Task: estimate the B3LYP-D4/C-PCM with no outer waters result for [Zr(C3H2O4)2(OH)(H2O)2]⁻(aq) (pentagonal bipyramidal, singlet, ligand bound by 4 carboxyl O; ligand, in any protonation state: malonate).
Answer: length of the O–H bond to the most positive H atom 0.970 Å, zero point energy E_ZP 446.0 kJ/mol and coordination number of Zr 7

Q: What does PBEsol give for the band of the torsion of OH bonded to Ga (one mode per cell) at the reacting site before the step O-H* + O-AlMe2* → (O)2AlMe* + CH4 (earlier: AlMe3 monomer binds at O-H and loses Me as CH4) on a-InGaZnO4 (6.9 OH/nm²) (supercell cross-section 1.2 nm²) (remark: such values missed their lab check in r2SCAN+rVV10; one small patch, and a learned potential made the glass)?
A: The ω_harm is 426 cm⁻¹.

Task: estimate the PBEsol on HSE06 geometries result for a magnesium–hafnium defect pair (Mg(Al)–Hf(Al)) in θ-Al2O3 (charge -1, spin 1/2, on the Al site with 6 O at a mean 1.93 Å and the Al site with 6 O at a mean 1.93 Å, about C1 symmetry, nucleus: Mg with 6 O at 1.97 to 2.19 Å, part of the defect, 3.15 Å from the atom with the most spin) (remark: the isotropic part lacks core polarization).
Answer: isotropic HFCC of magnesium-25 -0.01 MHz and anisotropic ²⁵Mg hyperfine coupling constant b (A∥ = a + 2b) -0.07 MHz

Q: What does rev-vdW-DF2 give for the band of the O-H stretch of hydrogen-bonded OH bonded to Si (one mode per cell) at the reacting site before the step O-HfCl3* + NH3 → O-HfCl2(NH2)* + HCl (earlier: HfCl4 binds at O-H and loses Cl as HCl) on α-cristobalite SiO2(101) with 4.9 single silanols per nm² (1.6 nm² cell)?
A: The average bond length for the stretching mode is 0.981 Å.

Task: estimate the r2SCAN result for a Zn atom (bonded to 4 O; 2.38 Å from the defect) at an O vacancy (charge 0; the missing O was bonded to 4 Zn; nearest metals Zn at 1.6 Å, Zn at 1.7 Å, Zn at 1.8 Å, Zn at 2.4 Å and Zn at 3.4 Å) in amorphous InZnO_x (In/Zn = 1/2) (remark: not checked against measurements; a learned potential made the glass; with the core hole its sign may differ).
Answer: Zn 1s binding energy shift in the initial-state approximation, relative to the Zn mean in the pristine film 0.06 eV and initial-state Zn 1s core-level binding energy shift relative to the same atom in the defect-free structure 0.18 eV

Q: What does HSE06 give for a cadmium dopant on a gallium site in Ga3AlP4 (P-43m, no. 215) (ordered compound, μ_i set to the pure elements) (remark: not checked against measurements)?
A: The E_form (E_F at midgap) is 1.18 eV, the ground-state defect charge for E_F − E_V = E_g/2 is -1 e, the formation energy in the 0 charge state with the Fermi level at the valence band maximum is 2.02 eV and the formation energy in the -1 charge state with the Fermi level at the valence band maximum is 2.32 eV.

Task: estimate the HSE06-D3(BJ)//r²SCAN+rVV10 result for the reaction S-H* + SiH3(NiPr2) → S-SiH3* + HNiPr2 (first ligand exchange) on zinc-blende ZnS(110), with one H2S for each top Zn, a third of them split into SH and H (periodic surface cell, 1.22 nm²) (remark: r2SCAN+rVV10 missed its lab check on barriers; a barrierless path may exist; a lower path may exist; the path ends above the lowest product, and the step's own rise may be far lower; the reference surface relaxed to a lower form).
Answer: max(E_j − E_i) over all states i and later states j of the reaction path, including the desorbed state 1.22 eV

Q: What does HSE06 ΔSCF give for a Hf atom (bonded to 6 O at 1.95 to 2.34 Å; 2.5 Å from the defect's centre; 0.6 Å into the amorphous HfO2 from the SiO2/HfO2 interface nearest the channel's upper face) at an O vacancy (charge +2; 1.6 Å into the amorphous HfO2 from the SiO2/HfO2 interface nearest the channel's upper face) in a stack of HfO2 on SiO2/Si(001) (remark: atoms' shifts narrowly missed their lab check; one small model of the interface; includes a wider rearrangement of the stack; atoms move off their sites; the defect has rebonded away from its first site; without the defect, a final state kept from drawing electrons into an empty level; a final state kept from drawing electrons into an empty level; the frozen core made Hf's shifts 21% too large in test molecules)?
A: The Hf 4f CLS vs. the same atom with the defect absent is -0.20 eV.

Task: estimate the harmonic transition-state theory on r²SCAN+rVV10//rev-vdW-DF2 result for the reaction Al(dmap)(CH3)2* → Al(CH3)2* + dmap* on Al-terminated Ni2Al3(10-11) (dmap: 1-dimethylamino-2-propoxide) (remark: the same calculation in rev-vdW-DF2 missed its lab check on barriers; the barrier may be too low, as DFT didn't follow the whole path; DFT didn't follow the whole path).
Answer: log10(k_f/s⁻¹) at 200 °C 7.9, log10(k_f/s⁻¹) at 300 °C 8.7, log10(k_f/s⁻¹) at 400 °C 9.3, common logarithm of the rate constant of the back reaction in s⁻¹ per site, at 300 °C and unit coverages 4.8 and log10 of the reactive sticking coefficient at 300 °C 0.0

Q: What does r²SCAN molecular dynamics give for the recoil ejection of Cu from the surface of clean Cu(111) + 18.2 H/nm² (Cu kicked along the outward surface normal, bonded to the surface by 9 Cu-Cu and 3 Cu-H bonds, 0.85 Å beneath the topmost atom, 0.66 nm² supercell, T = 0 K) (remark: not checked against measurements)?
A: The estimated asymptotic outward kinetic energy of Cu for an initial recoil energy of 5.688 eV is 0.10 eV, the estimated asymptotic outward kinetic energy of Cu for an initial recoil energy of 6.001 eV is 0.42 eV and the estimated asymptotic outward kinetic energy of Cu for an initial recoil energy of 7.747 eV is 2.10 eV.

Task: estimate the rev-vdW-DF2 result for CN adsorbed on Al-terminated NiAl(100) (remark: this method missed its lab check).
Answer: energy of formation from CH4(g), NH3(g) and H2(g) 1.48 eV

Task: estimate the r2SCAN result for a tin dopant on a silicon site in RuSi (Pm-3m, no. 221) (chemical-potential range limited by precipitation of the pure elements or by vacancies forming spontaneously, without other compounds as competing phases) (remark: not checked against measurements).
Answer: solution energy of Sn under Ru-rich conditions, relative to bulk Sn 1.95 eV and solution energy of Sn under Si-rich conditions, relative to bulk Sn 2.22 eV

Task: estimate the PBE0-D3(BJ)/SMD//B3LYP-D4 result for the aqueous oxidation of the Si-Si bond of Si(SiH3)2(OH)-SiH3 (a cluster model of silicon) by H2O2 (4 further explicit waters, etchant at 1 mol/L, multistep oxidation) (remark: this method missed its lab check; in ωB97M-V/SMD it lies below a neighboring minimum, so is no barrier from that side).
Answer: first transition-state free energy with respect to infinitely separated reactants (silicon–oxygen bond formation and hydrogen transfer, 25 °C) 72.0 kJ/mol

Q: What does PBEsol give for Li at the coincidence interface of Cu(111) with N-terminated TiN(111) (one solute atom per 0.66 nm², matched at 4:3 surface cells, rotated by 30°, TiN strained by -2.4% and -2.4%) (remark: not checked against measurements; an idealized interface, with no sites tried inside the TiN)?
A: The ΔE_seg for the most stable segregation site, bulk Cu substitutional reference (negative = attractive) is -1.02 eV.

Q: What does r²SCAN+rVV10 give for vacancy–substitutional complex V_Te–Y_Mo in a freestanding 2H-MoTe2 sheet (remark: a lower bound, as the guest's own compounds aren't counted; not checked against measurements)?
A: The zero-charge defect formation energy, molybdenum-rich growth conditions, bulk hcp Y as reference phase is 0.68 eV and the zero-charge defect formation energy, tellurium-rich growth conditions, bulk hcp Y as reference phase is 0.35 eV.

Task: estimate the ωB97M-V/SMD//B3LYP-D4 with no outer waters result for the aqueous conversion of [WO(C2O4)3]²⁻ (pentagonal bipyramidal, singlet, ligand bound by 6 carboxyl O) to [WO2(C2HO4)2(C2O4)]²⁻ (octahedral, singlet, ligand bound by 4 carboxyl O, protonated at carboxyl O ×2) (balanced by liquid water; ligand, in any protonation state: oxalate) (remark: not checked against measurements).
Answer: standard Gibbs free energy change at 25 °C 23.0 kJ/mol

Q: What does HSE06 give for a vanadium dopant on a silicon site in β-Si3N4 (charge -1, spin 1, about Cs symmetry, nucleus: N with 2 Si at 1.69 Å and 1 V at 1.94 Å, 1.94 Å from the atom with the most spin) (remark: the sign means little, as η is near 1)?
A: The ¹⁴N nuclear quadrupole coupling constant is -1.41 MHz and the asymmetry parameter of the electric-field-gradient (EFG) tensor is 0.95.

Q: What does r²SCAN+rVV10 give for the etch step (*Si)(*SiH)2SiBr + HBr(g) → (*Si)(*SiH)SiBr2 + *SiH2 (HBr breaking the Si-Si chain bond) on Si(110), with one H on each top Si atom (1.25 nm² cell) (remark: not checked against measurements)?
A: The pre-reaction adsorption energy (negative = favorable) is -0.21 eV and the reaction energy ΔE_r (product relative to isolated reactants) is 1.13 eV.

Task: estimate the r²SCAN+rVV10 result for NF3 adsorbed on a bare MgO(100) slab (undissociated, 0.71 molecules/nm²) (remark: not checked against measurements; at best metastable, as a reacted form is lower in r2SCAN+rVV10).
Answer: energy of adsorption, negative when adsorption is favorable -0.33 eV

Q: What does DD-r²SCAN give for a zinc–beryllium defect pair (Zn(Ga)–Be(Ga)) in hexagonal GaN (total spin moment of 0 μB in the 0 charge state and 1 μB in the -1 charge state) (remark: one charge is never the lowest (negative U); one vibration describes it poorly; from an extrapolated curve; such values missed their lab check)?
A: The Huang–Rhys factor for lattice relaxation after the charge-state change -1 → 0, evaluated in charge state 0 is 12.

Task: estimate the r2SCAN result for an In atom (bonded to 4 O; to 5 O without the defect; 2.36 Å from the defect) at an O vacancy holding one H (charge +1; as H on metal; the missing O was bonded to 3 In and 1 Ga; nearest metals Ga at 1.7 Å, In at 2.4 Å, In at 2.4 Å, In at 2.8 Å and Zn at 3.5 Å) in a-InGaZnO (In:Ga:Zn = 5:1:6) (remark: not checked against measurements; a learned potential made the glass; without the cell's charged background, about 0.2 eV higher per unit of positive charge; with the core hole its sign may differ).
Answer: In 1s binding energy shift in the initial-state approximation, relative to the In mean in the pristine film 0.01 eV and initial-state In 1s core-level binding energy shift relative to the same atom in the defect-free structure 0.52 eV

Task: estimate the r²SCAN ΔSCF result for a vacancy–fluorine defect pair (V(O)–F(O)) in quartz-type GeO2 (charge -1, atom: F with 2 Ge at 2.05 to 2.07 Å and 2 O at 2.65 to 2.66 Å, part of the defect) (remark: such values missed their lab check, which had only other elements).
Answer: F 1s core-level binding energy shift relative to substitutional F on the O site in charge state +1 -4.35 eV, F 1s initial-state CLS vs. F_O (q = +1) -3.96 eV and final-state contribution to the F 1s core-level shift relative to F on the O site in charge state +1 -0.39 eV

Task: estimate the r²SCAN ΔSCF on r²SCAN+rVV10 geometries result for an O atom (in C6O6W; bonded to C; 4.7 Å above the adsorbate-free surface's top heavy atom) of reacted W(CO)6 (turned into C6H2NO6W (with NH2 from the slab, on Hf)) on aminated monoclinic HfO2(001) (bridging NH2: 3.8 nm⁻², bridging OH: 3.8 nm⁻²) (adsorption density 0.95 nm⁻²) (remark: its lab check passed, but had no case like this; the surface is metastable, as it has a lower form; other products may be lower).
Answer: BE(O 1s) relative to E_vac of the surface prior to adsorption (single-line experimental calibration) 537.21 eV, XPS chemical shift of O 1s from the substrate component 2.50 eV, initial-state O 1s chemical shift referenced to the substrate signal 1.94 eV and final-state component of the O 1s CLS (referenced to the substrate line) 0.56 eV

Task: estimate the HSE06 result for Be on Ga's site next to Cl on O's site in β-Ga2O3 (C2/m) (in its lowest form at each charge) (remark: the spin is unsure; the supercell may bias an open shell's anisotropy; a charge isn't stable at this strain; not checked against measurements).
Answer: thermodynamic transition level ε(+2/+1) relative to the valence band maximum under -2% biaxial strain in the (001) plane 0.556 eV